Calculations on Ir3CuAl4 (P2/m) with DFT (LDA) yield a density of states within about 0.2 eV of the Fermi level of 0.349 states/eV per atom.

Calculations on Bi2AgAu2Ni3 (Amm2, orthorhombic) with DFT-PBEsol yield a density of states within about 0.2 eV of the Fermi level of 0.540 states/eV per atom.

With DFT-r2SCAN, we obtain for CoTa (Pm-3m) (remark: not the ground state) a density of 13.74 g/cm³, a mean distance to the nearest neighbour of 2.661 Å, a lattice constant a of 3.072 Å and a mean distance from the Ta site to its 8 nearest neighbours of 2.661 Å.

With DFT-HSE06, we obtain for SnCrTh2N2As2 (P-4m2, tetragonal) a density of states within about 0.2 eV of the Fermi level of 0.225 states/eV per atom, a spin polarisation near the Fermi level of -73.92 % and a largest spin moment on one atom of 3.928 μB.

Calculations on C5H5Cl3Ti (P2_1/m, monoclinic) with DFT (LDA) (remark: doubtful) yield a hole mass (harmonic mean over directions) of 3.994 m_e.

Calculations on ZnZr4Hf (P4/mmm, tetragonal) with PET-OMat-S (machine-learned potential) yield a volume of 21.7 Å³ per atom.

With PET-OMat-S (machine-learned potential), we obtain for Al5CoPt4 (P4/mmm, tetragonal) ([001], [100] shear strain component = +1.5%) an energy relative to the unstrained cell of 0.789 meV/atom and a shear stress of 1.192 GPa.

With rev-vdW-DF2, we obtain for VTiHfTe6 (P3m1, trigonal) (-1.6% (0001) biaxial strain) a calculated band gap of 0.00 eV.

With PET-MAD-S 1.6 (machine-learned potential), we obtain for Zr3Sr4O10 (I4/mmm, tetragonal) a volume of 14.7 Å³ per atom.

Calculations on hexagonal lanthanum(III) oxide with DFT-HSE06 (remark: doubtful) yield a hole mass (harmonic mean over directions) of 1.616 m_e.

Calculations on Be4Cd2Se3Te3 (P3m1, trigonal) with DFT-r2SCAN yield a volume of 23.7 Å³ per atom.

With HLE17, we obtain for Ga2In3P2As3 (Imm2, orthorhombic) (biaxially strained by -3.6% in the (010) plane, cell otherwise fixed) a calculated smallest direct gap of 0.729 eV.

Calculations on PdBa2S (R-3m, rhombohedral) with DFT-PBEsol yield an elastic constant C33 of 61.78 GPa, an elastic constant C44 of 26.35 GPa, a Poisson's ratio (Hill average) of 0.286, a longitudinal speed of sound in a polycrystal of 3.510 km/s, a transverse speed of sound in a polycrystal of 1.922 km/s and an elastic Debye temperature of 199.6 K.

With DFT-PBEsol, we obtain for iron monoboride (Cmcm, orthorhombic) a longest distance from B to its first shell of neighbours of 1.819 Å.

Calculations on BiEuLi (P6_3/mmc, hexagonal) with MGGAC yield a magnetic moment of 2.33 μB per atom.

Calculations on CO2 (Pa-3) (at 1.5 GPa) with r2SCAN+D3(BJ) yield a calculated smallest direct gap of 7.613 eV.